Crystal & Space group & experiment & Method & Remark & Formation energy per atom [eV atom⁻¹] \\
\hline
Y$_2$MgSiO$_6$ & R-3 & - & GGA-PBEsol & - & -3.25 \\
Sb$_2$S$_2$Te & R3m & - & HSE06+D3(BJ) & doubtful: it includes the strain energy of another functional's geometry & -0.23 \\
Ta$_3$Ge$_2$Si$_4$ & C222 & - & GGA-PBEsol & - & -0.48 \\
InZrSc$_2$ & Pmmm & - & PET-OMat-S (machine-learned potential) & - & -0.21 \\
AlInSi2O7 & C2 & - & GGA-PBEsol & - & -2.64 \\
CsLiMnTe2 & I-4m2 & - & SevenNet-0 (machine-learned potential) & not the ground state & -0.79 \\
Mo2PtS6 & C2/m & - & OFR2 & doubtful: it includes the strain energy of another functional's geometry & -0.67 \\
PdCaO$_3$ & C2/m & - & DFT-LDA & doubtful: it includes the strain energy of another functional's geometry & -1.69 \\
RhSi2 & Fm-3m & - & revTPSS & - & -0.51 \\
In$_3$PAsN & Imm2 & - & r2SCAN meta-GGA & - & -0.13 \\
ZnRbSbCl$_6$ & P312 & - & MS-B86bl & - & -1.12 \\
Ga$_2$CdZnZr$_8$ & P422 & - & HSE06 hybrid DFT & - & -0.26 \\
CaAg2Ga3 & P6/mmm & - & r2SCAN+SOC & - & -0.27 \\
PtZrS$_3$Te & P3m1 & - & HSE06 hybrid DFT & doubtful: it includes the strain energy of another functional's geometry & -0.88 \\
AuNaSe$_2$ & C2/m & - & HSE06 hybrid DFT & doubtful: it includes the strain energy of another functional's geometry & -0.54 \\
Cu$_3$Si & P4/mmm & Cu3Si (phase not stated): formation enthalpy = -13.6 kJ/mol & HSE06 hybrid DFT & - & -0.03 \\